Computed values

DFT-HSE06 run on hexagonal BaCo₂Ge (P6₃/mmc) finished: density of states within about 0.2 eV of the Fermi level = 0.259 states/eV per atom, spin polarisation near the Fermi level = -15.47 %, largest spin moment on one atom = 1.955 μB
r2SCAN+rVV10 run on rhombohedral Ga₅N₄P (R3m) finished: density of states within about 0.2 eV of the Fermi level = 0.046 states/eV per atom
r2SCAN+rVV10 run on SnTe2 (P63mc), +3% uniaxial strain along [0001] finished: density of states within about 0.2 eV of the Fermi level = 0.370 states/eV per atom
DFT-PBEsol run on tetragonal CrNi₆Sn (P4/mmm), uniaxial strain ε = +1% along [001] finished: density of states within about 0.2 eV of the Fermi level = 0.916 states/eV per atom, spin polarisation near the Fermi level = 61.74 %, largest spin moment on one atom = 1.689 μB, magnetocrystalline anisotropy (positive for an easy axis) = 0.007 meV/atom, magnetocrystalline anisotropy per volume (positive for an easy axis) = 0.097 MJ/m³, orbital moment of the most magnetic element = 0.006 μB
HISS run on Pd4Cu3Sn2 (C2/m), +2% biaxial strain in the (100) plane, other dimensions held finished: density of states within about 0.2 eV of the Fermi level = 0.212 states/eV per atom, energy relative to the unstrained cell = 12.01 meV/atom, mean in-plane stress, positive in tension = 5.944 GPa
DFT (LDA) run on tetragonal ScPtNS (P4/mmm) finished: density of states within about 0.2 eV of the Fermi level = 0.227 states/eV per atom, mean Fermi velocity = 10.11 10⁵ m/s
optB88-vdW run on tetragonal Au₃TaTe₄ (P4̄2m), under biaxial strain of +2% in the (001) plane, other dimensions fixed finished: density of states within about 0.2 eV of the Fermi level = 0.107 states/eV per atom
optB88-vdW run on tetragonal MnPd₃Ni₄ (I4/mmm) finished: density of states within about 0.2 eV of the Fermi level = 1.268 states/eV per atom, spin polarisation near the Fermi level = -33.99 %, largest spin moment on one atom = 3.417 μB
DFT-r2SCAN run on hexagonal CuAl₃ (P6₃/mmc), constrained to the RhAl₃ lattice finished: density of states within about 0.2 eV of the Fermi level = 0.390 states/eV per atom
TPSS run on fcc Al finished: density of states within about 0.2 eV of the Fermi level = 0.404 states/eV per atom, mean Fermi velocity = 14.18 10⁵ m/s, energy relative to the Pm-3n structure = -82.79 meV/atom
optB88-vdW run on rhombohedral LaMnP₂ (R3̄m) finished: density of states within about 0.2 eV of the Fermi level = 0.742 states/eV per atom, mean Fermi velocity = 3.293 10⁵ m/s, spin polarisation near the Fermi level = -11.66 %, largest spin moment on one atom = 2.897 μB
rVV10 run on trigonal TiVS₂Se₂ (P3̄m1), constrained to the HfVS₂Se₂ lattice finished: density of states within about 0.2 eV of the Fermi level = 0.486 states/eV per atom, spin polarisation near the Fermi level = 49.78 %, largest spin moment on one atom = 1.160 μB, magnetocrystalline anisotropy per volume (positive for an easy axis) = -0.453 MJ/m³, orbital moment of the most magnetic element = -0.015 μB